First-principles data

[DFT (r2SCAN)] Ti3P-type Ta3Ge, O_i defect: binding energy of a single interstitial O atom = 2.91 eV, volume change on inserting one O atom = 8.6 Å³, total magnetic moment of the cell with one extra O atom relative to the pristine cell = 0.00 μB
[r²SCAN+U] YCoW2O8 in P1, O_i defect: binding energy of a single interstitial O atom = 1.44 eV, volume change on inserting one O atom = 7.0 Å³, total magnetic moment of the cell with one extra O atom relative to the pristine cell = 2 μB, magnitude of the volume change on inserting one O atom = 7.04 Å³
[r²SCAN+rVV10] Y5SnTe5 in C2/m, O_i defect: binding energy of a single interstitial O atom = 3.75 eV, volume change on inserting one O atom = 6.8 Å³, total magnetic moment of the cell with one extra O atom relative to the pristine cell = 0.00 μB
[DFT (r2SCAN)] fluorite-type CoSi2 in Fm-3m, interstitial O: binding energy of a single interstitial O atom = 1.07 eV, volume change on inserting one O atom = 10.6 Å³, total magnetic moment of the cell with one extra O atom relative to the pristine cell = 0.00 μB
[DFT (r2SCAN)] Sr4Bi6O19 in I23, interstitial O (remark: may include the filling of a band): binding energy of a single interstitial O atom = -0.17 eV
[DFT (r2SCAN)] RuSi2 in Cmce, interstitial O: binding energy of a single interstitial O atom = 1.08 eV, volume change on inserting one O atom = 11.2 Å³, total magnetic moment of the cell with one extra O atom relative to the pristine cell = 0.00 μB
[DFT (r2SCAN)] Ti3Pt7 in C2/m, O_i defect: binding energy of a single interstitial O atom = 1.51 eV, volume change on inserting one O atom = 9.4 Å³, total magnetic moment of the cell with one extra O atom relative to the pristine cell = 0.00 μB
[DFT (r2SCAN)] Mn5Si3-type Zr5Si3 in P63/mcm, O_i defect: binding energy of a single interstitial O atom = 5.80 eV, volume change on inserting one O atom = -4.6 Å³, total magnetic moment of the cell with one extra O atom relative to the pristine cell = 0.00 μB